Computed values

Task: estimate the LDA result for BiTiO3 (space group Pm-3m) (at 4 GPa).
Answer: density of states N(E) averaged over approximately E_F ± 0.2 eV 0.418 states/eV per atom

Task: estimate the LDA result for TiAs (titanium arsenide) (space group P6₃/mmc) (-1.5% uniaxial strain along [1-100]).
Answer: density of states N(E) averaged over approximately E_F ± 0.2 eV 0.399 states/eV per atom, energy relative to the unstrained structure 1.777 meV per atom and axial stress under uniaxial loading (tensile positive) -2.365 GPa

Task: estimate the GGA-PBEsol result for Al₅Nb₃ (space group Pmmm) (+1.5% biaxial strain in the (001) plane).
Answer: density of states N(E) averaged over approximately E_F ± 0.2 eV 0.543 states/eV per atom and ⟨σ_∥⟩ (tension positive) 2.811 GPa

Q: What does GGA-PBE give for ReMoS₄ (space group P6̄m2)?
A: The density of states N(E) averaged over approximately E_F ± 0.2 eV is 0.562 states/eV per atom.

Task: estimate the LDA result for Fe2Co3Ni3 (space group P-4m2) (+0.5% biaxial strain in the (001) plane) (remark: doubtful).
Answer: density of states N(E) averaged over approximately E_F ± 0.2 eV 0.840 states/eV per atom

Q: What does PW91 give for ReScSr₂O₆ (space group Fm3̄m)?
A: The density of states N(E) averaged over approximately E_F ± 0.2 eV is 0.421 states/eV per atom.

Q: What does GGA-PBE give for a 2D form of SnMoSe₄?
A: The density of states N(E) averaged over approximately E_F ± 0.2 eV is 0.559 states/eV per atom.

Q: What does RPBE give for Co₂PdPtGe₄ (space group Pm)?
A: The density of states N(E) averaged over approximately E_F ± 0.2 eV is 0.347 states/eV per atom.

Task: estimate the PW91+SOC result for Re (rhenium) (space group Fm3̄m).
Answer: density of states N(E) averaged over approximately E_F ± 0.2 eV 0.823 states/eV per atom, mean magnitude of the group velocity on the Fermi surface 6.951 10⁵ m/s, direction-averaged ω_p 8.946 eV and direction-averaged resistivity scaling figure of merit (ρ_0λ) 4.931 10⁻¹⁶ Ω m²

Q: What does rSCAN give for NiFeMn₂ (space group P4/mmm) (-2.25% biaxial strain in the (100) plane)?
A: The density of states N(E) averaged over approximately E_F ± 0.2 eV is 0.616 states/eV per atom, the mean magnitude of the group velocity on the Fermi surface is 3.897 10⁵ m/s, the spin polarization ratio near the Fermi energy is -57.28 % and the largest local magnetic moment (spin contribution) is 3.413 μ_B.

Q: What does r²SCAN+D3(BJ) give for Sn₂TaS₅Se (space group P3m1)?
A: The density of states N(E) averaged over approximately E_F ± 0.2 eV is 0.236 states/eV per atom.

Experimentally, Fe0.5Ni0.5 (alloy, Fm-3m) has an ordered moment of 2.54 μB (single crystal, for Fe, 300 K, disordered, neutron scattering).
Q: What does LAK give for FeNi (space group C2/m)?
A: The density of states N(E) averaged over approximately E_F ± 0.2 eV is 0.691 states/eV per atom, the mean magnitude of the group velocity on the Fermi surface is 3.843 10⁵ m/s, the spin polarization ratio near the Fermi energy is -62.38 % and the largest local magnetic moment (spin contribution) is 3.017 μ_B.

Q: What does GGA-PBE give for MoAlN₂ (space group P6₃/mmc)?
A: The density of states N(E) averaged over approximately E_F ± 0.2 eV is 0.308 states/eV per atom.

Q: What does GGA-PBE give for NbV₃C₃Si (space group Immm)?
A: The density of states N(E) averaged over approximately E_F ± 0.2 eV is 0.709 states/eV per atom.

Task: estimate the GGA-PBE result for a 2D form of GaBiMnTe₄ (on the lattice of MnBiInTe4).
Answer: density of states N(E) averaged over approximately E_F ± 0.2 eV 0.413 states/eV per atom, spin polarization ratio near the Fermi energy 21.97 % and largest local magnetic moment (spin contribution) 4.062 μ_B

Q: What does AM05 give for Ta₂Hf (space group Fd3̄m)?
A: The density of states N(E) averaged over approximately E_F ± 0.2 eV is 2.109 states/eV per atom.